Simulation summary

Within r²SCAN, Sn7Ru2Sr3 [Cmmm] is found to have a Ru-site V_zz of -2.52 ×10²¹ V/m², an electric field gradient asymmetry η at the ruthenium nucleus of 0.79, a magnitude of C_Q(Ru) of 28.0 MHz and a highest Ru NQR frequency of 7.67 MHz.

La2GaAl7 [P-4m2] was studied in r²SCAN, where its La-site V_zz equals 3.52 ×10²¹ V/m², its electric field gradient asymmetry η at the lanthanum nucleus equals 0.22, its magnitude of C_Q(La) equals 17.6 MHz, its highest La NQR frequency equals 3.74 MHz, its Ga-site V_zz equals -4.97 ×10²¹ V/m² and its electric field gradient asymmetry η at the gallium nucleus equals 0.00.

barium trifluoromethanesulfonate [C2/c] was studied in r2SCAN+rVV10, where its Ba-site V_zz equals 7.38 ×10²¹ V/m², its electric field gradient asymmetry η at the barium nucleus equals 0.26, its magnitude of C_Q(Ba) equals 42.1 MHz, its highest Ba NQR frequency equals 21.3 MHz, its C-site V_zz equals -3.29 ×10²¹ V/m² and its electric field gradient asymmetry η at the carbon nucleus equals 0.06.

Within r²SCAN, ZnNiMg14 [P-6m2] is found to have a Ni-site V_zz of 0.66 ×10²¹ V/m², an electric field gradient asymmetry η at the nickel nucleus of 0.00, a magnitude of C_Q(Ni) of 2.60 MHz, a highest Ni NQR frequency of 1.30 MHz, a Zn-site V_zz of -1.13 ×10²¹ V/m² and an electric field gradient asymmetry η at the zinc nucleus of 0.00.

Within r²SCAN, Cs7Nb(SO4)6 [R-3] is found to have a Nb-site V_zz of -1.43 ×10²¹ V/m², an electric field gradient asymmetry η at the niobium nucleus of 0.00, a magnitude of C_Q(Nb) of 11.1 MHz, a highest Nb NQR frequency of 1.85 MHz, a S-site V_zz of 6.10 ×10²¹ V/m² and an electric field gradient asymmetry η at the sulfur nucleus of 0.03.

Within r2SCAN+rVV10, CoNi5Se12 [C2/m] is found to have a Co-site V_zz of 2.34 ×10²¹ V/m², an electric field gradient asymmetry η at the cobalt nucleus of 0.00, a magnitude of C_Q(Co) of 23.8 MHz and a highest Co NQR frequency of 5.09 MHz.

Within r²SCAN, AuY2O2 [I4/mmm] is found to have an Y-site V_zz of 2.87 ×10²¹ V/m², an electric field gradient asymmetry η at the yttrium nucleus of 0.00, an O-site V_zz of 1.15 ×10²¹ V/m², an electric field gradient asymmetry η at the oxygen nucleus of 0.00, a magnitude of C_Q(O) of 0.712 MHz and a highest O NQR frequency of 0.214 MHz.

Within r²SCAN, BiSn2In4 [R-3m] is found to have a Sn-site V_zz of -0.67 ×10²¹ V/m², an electric field gradient asymmetry η at the tin nucleus of 0.00, a Bi-site V_zz of -19.2 ×10²¹ V/m², an electric field gradient asymmetry η at the bismuth nucleus of 0.00, a magnitude of C_Q(Bi) of 196 MHz and a highest Bi NQR frequency of 32.7 MHz.

rhombohedral cobalt zirconium hexafluoride [R-3] was studied in r2SCAN+U, where its Co-site V_zz equals 9.21 ×10²¹ V/m², its electric field gradient asymmetry η at the cobalt nucleus equals 0.00, its magnitude of C_Q(Co) equals 93.5 MHz, its highest Co NQR frequency equals 20.0 MHz, its Zr-site V_zz equals -0.27 ×10²¹ V/m² and its electric field gradient asymmetry η at the zirconium nucleus equals 0.00.

Within r²SCAN, GaRu3Ta2 [P4/mmm] is found to have a Ta-site V_zz of 7.83 ×10²¹ V/m², an electric field gradient asymmetry η at the tantalum nucleus of 0.00, a magnitude of C_Q(Ta) of 600 MHz, a highest Ta NQR frequency of 129 MHz, a Ga-site V_zz of -3.77 ×10²¹ V/m² and an electric field gradient asymmetry η at the gallium nucleus of 0.00.

Within r2SCAN+rVV10, Sn5TeSe4 [I4] is found to have a Te-site V_zz of 1.72 ×10²¹ V/m², an electric field gradient asymmetry η at the tellurium nucleus of 0.00, a Se-site V_zz of -2.82 ×10²¹ V/m² and an electric field gradient asymmetry η at the selenium nucleus of 0.34.

SnIn2PdSr [I4mm] was studied in r²SCAN, where its Sr-site V_zz equals 3.95 ×10²¹ V/m², its electric field gradient asymmetry η at the strontium nucleus equals 0.00, its magnitude of C_Q(Sr) equals 29.1 MHz, its highest Sr NQR frequency equals 4.86 MHz, its Pd-site V_zz equals -3.54 ×10²¹ V/m² and its electric field gradient asymmetry η at the palladium nucleus equals 0.00.

Within r²SCAN, Cr4NbTi [F-43m] is found to have a Ti-site V_zz of 0.00 ×10²¹ V/m², a Nb-site V_zz of 0.00 ×10²¹ V/m², a Cr-site V_zz of -1.25 ×10²¹ V/m², an electric field gradient asymmetry η at the chromium nucleus of 0.00, a magnitude of C_Q(Cr) of 4.52 MHz and a highest Cr NQR frequency of 2.26 MHz.

ZnCaRbCl5 [C2/c] was studied in r2SCAN+rVV10, where its Rb-site V_zz equals 4.57 ×10²¹ V/m², its electric field gradient asymmetry η at the rubidium nucleus equals 0.33, its magnitude of C_Q(Rb) equals 14.7 MHz, its highest Rb NQR frequency equals 7.51 MHz, its Ca-site V_zz equals -3.27 ×10²¹ V/m² and its electric field gradient asymmetry η at the calcium nucleus equals 0.26.

BaIrCuGa2 [P4/mmm] was studied in r²SCAN, where its Ba-site V_zz equals 3.43 ×10²¹ V/m², its electric field gradient asymmetry η at the barium nucleus equals 0.00, its magnitude of C_Q(Ba) equals 19.6 MHz, its highest Ba NQR frequency equals 9.80 MHz, its Cu-site V_zz equals -12.6 ×10²¹ V/m² and its electric field gradient asymmetry η at the copper nucleus equals 0.00.

Li3TlTiS4 [P-43m] was studied in r2SCAN+rVV10, where its Li-site V_zz equals -0.063 ×10²¹ V/m², its electric field gradient asymmetry η at the lithium nucleus equals 0.00, its magnitude of C_Q(Li) equals 0.061 MHz, its highest Li NQR frequency equals 0.030 MHz, its Tl-site V_zz equals 0.00 ×10²¹ V/m² and its Ti-site V_zz equals 0.00 ×10²¹ V/m².

Al2Au2La [I4/mmm] was studied in r²SCAN, where its La-site V_zz equals 9.76 ×10²¹ V/m², its electric field gradient asymmetry η at the lanthanum nucleus equals 0.00, its magnitude of C_Q(La) equals 48.6 MHz, its highest La NQR frequency equals 10.4 MHz, its Al-site V_zz equals -1.00 ×10²¹ V/m² and its electric field gradient asymmetry η at the aluminum nucleus equals 0.00.

Within r²SCAN, ZnMg11La [C2/m] is found to have a La-site V_zz of 2.36 ×10²¹ V/m², an electric field gradient asymmetry η at the lanthanum nucleus of 0.04, a magnitude of C_Q(La) of 11.8 MHz, a highest La NQR frequency of 2.52 MHz, a Zn-site V_zz of 1.42 ×10²¹ V/m² and an electric field gradient asymmetry η at the zinc nucleus of 0.92.

Within r²SCAN, lunar caustic [R3c] is found to have an O-site V_zz of 21.5 ×10²¹ V/m², an electric field gradient asymmetry η at the oxygen nucleus of 0.78, a magnitude of C_Q(O) of 13.3 MHz and a highest O NQR frequency of 3.65 MHz.

Within r²SCAN, Al2InPd5 [I4/mmm] is found to have an Al-site V_zz of -0.49 ×10²¹ V/m², an electric field gradient asymmetry η at the aluminum nucleus of 0.00, a magnitude of C_Q(Al) of 1.73 MHz and a highest Al NQR frequency of 0.519 MHz.

TaSnBiO6 [P-31c] was studied in r²SCAN, where its Ta-site V_zz equals 10.9 ×10²¹ V/m², its electric field gradient asymmetry η at the tantalum nucleus equals 0.00, its magnitude of C_Q(Ta) equals 833 MHz, its highest Ta NQR frequency equals 178 MHz, its O-site V_zz equals -4.67 ×10²¹ V/m² and its electric field gradient asymmetry η at the oxygen nucleus equals 0.94.

Within r²SCAN, NaLiZnP2O7 [C2221] is found to have a Na-site V_zz of 1.40 ×10²¹ V/m², an electric field gradient asymmetry η at the sodium nucleus of 0.63, a magnitude of C_Q(Na) of 3.53 MHz, a highest Na NQR frequency of 1.88 MHz, a Li-site V_zz of 0.096 ×10²¹ V/m² and an electric field gradient asymmetry η at the lithium nucleus of 0.14.

Within r²SCAN, Sn3Pt4YBa2 [P-4m2] is found to have a Ba-site V_zz of 4.83 ×10²¹ V/m², an electric field gradient asymmetry η at the barium nucleus of 0.66, a magnitude of C_Q(Ba) of 27.6 MHz, a highest Ba NQR frequency of 14.8 MHz, an Y-site V_zz of 8.99 ×10²¹ V/m² and an electric field gradient asymmetry η at the yttrium nucleus of 0.00.

Within r2SCAN+rVV10, HfGe2F8 [C2/m] is found to have a Hf-site V_zz of 6.70 ×10²¹ V/m², an electric field gradient asymmetry η at the hafnium nucleus of 0.92, a magnitude of C_Q(Hf) of 546 MHz, a highest Hf NQR frequency of 106 MHz, a Ge-site V_zz of -21.2 ×10²¹ V/m² and an electric field gradient asymmetry η at the germanium nucleus of 0.04.

lead disulfide [Pnnm] was studied in r2SCAN+rVV10, where its Pb-site V_zz equals 8.83 ×10²¹ V/m², its electric field gradient asymmetry η at the lead nucleus equals 0.22, its S-site V_zz equals 23.6 ×10²¹ V/m², its electric field gradient asymmetry η at the sulfur nucleus equals 0.13, its magnitude of C_Q(S) equals 39.7 MHz and its highest S NQR frequency equals 19.9 MHz.

PdZr4As [P4/mcc] was studied in r²SCAN, where its Zr-site V_zz equals 4.01 ×10²¹ V/m², its electric field gradient asymmetry η at the zirconium nucleus equals 0.20, its magnitude of C_Q(Zr) equals 17.1 MHz, its highest Zr NQR frequency equals 5.08 MHz, its As-site V_zz equals 17.9 ×10²¹ V/m² and its electric field gradient asymmetry η at the arsenic nucleus equals 0.00.

Within r²SCAN, SrAgZn [C2/m] is found to have a Sr-site V_zz of 0.60 ×10²¹ V/m², an electric field gradient asymmetry η at the strontium nucleus of 0.48, a magnitude of C_Q(Sr) of 4.45 MHz, a highest Sr NQR frequency of 0.727 MHz, an Ag-site V_zz of 3.85 ×10²¹ V/m² and an electric field gradient asymmetry η at the silver nucleus of 0.36.

Ca2CmNbO6 [Pc] was studied in r²SCAN, where its Nb-site V_zz equals -3.34 ×10²¹ V/m², its electric field gradient asymmetry η at the niobium nucleus equals 0.60, its magnitude of C_Q(Nb) equals 25.9 MHz and its highest Nb NQR frequency equals 4.18 MHz.

CrRaTeO6 [C2] was studied in r²SCAN, where its Ra-site V_zz equals -29.4 ×10²¹ V/m², its electric field gradient asymmetry η at the radium nucleus equals 0.15, its Cr-site V_zz equals -7.66 ×10²¹ V/m², its electric field gradient asymmetry η at the chromium nucleus equals 0.08, its magnitude of C_Q(Cr) equals 27.8 MHz and its highest Cr NQR frequency equals 13.9 MHz.

CoCs2P4O12 [P2_1/c] was studied in r2SCAN+U, where its Co-site V_zz equals 9.28 ×10²¹ V/m², its electric field gradient asymmetry η at the cobalt nucleus equals 0.45, its magnitude of C_Q(Co) equals 94.2 MHz and its highest Co NQR frequency equals 19.8 MHz.

CoWO3F2 [Cmcm] was studied in r2SCAN+U, where its Co-site V_zz equals 9.96 ×10²¹ V/m², its electric field gradient asymmetry η at the cobalt nucleus equals 0.14, its magnitude of C_Q(Co) equals 101 MHz, its highest Co NQR frequency equals 21.6 MHz, its W-site V_zz equals -18.6 ×10²¹ V/m² and its electric field gradient asymmetry η at the tungsten nucleus equals 0.83.

Within r²SCAN, Zn2TbPN4 [I-42m] is found to have a N-site V_zz of -2.84 ×10²¹ V/m², an electric field gradient asymmetry η at the nitrogen nucleus of 0.75, a magnitude of C_Q(N) of 1.41 MHz and a highest N NQR frequency of 1.32 MHz.